compound  symmetry  functional  electron effective mass [electron masses]
Na3Ba3As2Bi  P-62m  optPBE-vdW  0.11